Calculated properties

HSE06 hybrid DFT predicts that Mo6 Ni1 Rh1 in Pm-3 has a calculated band gap of 0.0 eV.